Computed values

amorphous InGa3Zn2O8 with an amorphous Al2O3 overlayer, Zn atom (bonded to 4 O at 1.89 to 2.02 Å; 2.6 Å from the defect's centre; 5.6 Å into the amorphous InGa3Zn2O8 from the interface) at an O vacancy (charge +2; 6.5 Å into the amorphous InGa3Zn2O8 from the interface) in a stack; HSE06 hybrid DFT (remark: one small model of the interface; includes a wider rearrangement of the stack; atoms move off their sites); IAO partial charge on Zn in the ground state: 1.52 e